Calculated properties

With DFT (r2SCAN), we obtain for CaPt2Si2 (space group I4/mmm) a Vzz at the Si nucleus of 0.31 ×10²¹ V/m².
Calculations on Y-site vanadium in rhombohedral La3YO6 (space group R-3) (on the 3a site, fractional coordinates 0, 0, 0) with r2SCAN with HSE06 band edges yield an E(+2/+1) - E_VBM of 2.34 eV, an E_CBM - E(+2/+1) of 3.04 eV, an E(+1/0) - E_VBM of 3.13 eV, a donor ionization energy (+1/0) of 2.25 eV, an acceptor ionization energy (0/-1) of 4.14 eV and an E_CBM - E(0/-1) of 1.25 eV.
With r2SCAN+rVV10 with HSE06 band edges, we obtain for Gd on La's site in La3Au3Bi4 (space group I-43d) (in the growth that favours it most) a defect formation energy at the valence band maximum (q = 0) of 0.05 eV.
Calculations on a PbS(100) [Fm-3m]/Sb2Se3(100) [Pnma] stack with r2SCAN+rVV10 with HSE06 band edges (remark: this method missed its lab check) yield a conduction band offset of PbS with respect to Sb2Se3 of 0.02 eV.
Calculations on orthorhombic CoIr (space group Pnma) with r2SCAN+SOC yield a m_orb(Co) for M ∥ b of 0.092 μB, a m_orb(Ir) for M ∥ b of 0.008 μB, a m_orb(Co) for M ∥ a of 0.080 μB and a m_orb(Ir) for M ∥ a of 0.005 μB.
Calculations on monoclinic Yb2CuOsO6 (space group C2/m) with r2SCAN+U yield a Bader partial charge averaged over Yb sites of 1.97 e, a Bader partial charge averaged over Cu sites of 1.13 e, a Bader partial charge averaged over Os sites of 2.28 e and a Bader partial charge averaged over O sites of -1.23 e.
Calculations on monoclinic Sr3GaBi (space group C2/m) with r2SCAN+rVV10 yield a density of states at the Fermi level of 0.25 per eV per atom.
Calculations on Cd2Zn2TeSe3 (space group C2) with r2SCAN+rVV10 yield a single-axis rms displacement u_rms (Cd, 298 K) of 0.137 Å, a single-axis rms displacement u_rms (Zn, 298 K) of 0.126 Å, a single-axis rms displacement u_rms (Te, 298 K) of 0.114 Å and a single-axis rms displacement u_rms (Se, 298 K) of 0.113 Å.
Calculations on the 193Ir Mössbauer spectrum of La3Ir4Sn4 (space group I-43m) with DFT (r2SCAN) yield an electric quadrupole splitting at the iridium nucleus of -0.60 mm/s, a Vzz at the Ir nucleus of -3.88 ×10²¹ V/m² and a (Vxx − Vyy)/Vzz at the Ir site of 0.00.
With DFT (r2SCAN), we obtain for non-crystalline Fe0.69Co0.18Y0.13 (remark: a learned potential made the glass; the density missed its lab check) a mean coordination by solid-angle shells of 12.325 and a mean bond length by solid-angle shells of 2.70 Å.
Calculations on the 193Ir Mössbauer parameters of orthorhombic Hf3NiIr2ZnAl2 (space group Amm2) with DFT (r2SCAN) yield an electric quadrupole splitting at the iridium nucleus of 5.97 mm/s, a Vzz at the Ir nucleus of 38.7 ×10²¹ V/m² and a (Vxx − Vyy)/Vzz at the Ir site of 0.10.
With hybrid DFT (HSE06), we obtain for Mo at an interstitial site in galena (lead sulfide) (space group Fm-3m) an E(+4/+3) - E_VBM of 0.36 eV, an E_CBM - E(+4/+3) of 0.45 eV, an E(+3/+2) - E_VBM of 0.65 eV and an E_CBM - E(+3/+2) of 0.15 eV.
With DFT (r2SCAN), we obtain for cubic WCr4Ir (space group F-43m) an antiferromagnetic transition temperature of 39 K, a mean-field transition temperature TMF of 75 K and a ΘCW of -99 K.
With DFT (r2SCAN), we obtain for tetragonal Ti2Pd2GaSb (space group I-42d) a polaronic hole mass of 1.5 m_0.
With hybrid DFT (HSE06), we obtain for an O vacancy defect in monoclinic Bi14Mo5O36 (space group C2) (4c (0.12, 0.78, 0.02)) (remark: further charges may be stable) a donor ionization energy (+1/0) of 0.60 eV.
With DFT (r2SCAN), we obtain for hexagonal ScOsGe (space group P-62m) a Vzz at the Os nucleus of 23.4 ×10²¹ V/m² and a (Vxx − Vyy)/Vzz at the Os site of 0.33.